Calculated properties

a-InGaZnO4 with OH coverage of 6.9 nm⁻², surface Ga atom (bonded to 3 O, and to C of the adsorbate; 2.2 Å below the adsorbate-free surface's top heavy atom) beside intact adsorbed CO, coverage 0.86 per nm² by PBEsol ΔSCF on r2SCAN+rVV10 geometries (remark: its lab check passed, but had no case like this; one small patch, and a learned potential made the glass; the surface is metastable, as it has a lower form; its calibration, in a metal, may not carry over; at best metastable, as a reacted form is lower; a bond of the surface opens) -> EB(Ga 2p3/2) (adsorbate-free surface E_vac = 0, calibrated to one experimental line) 1121.82 eV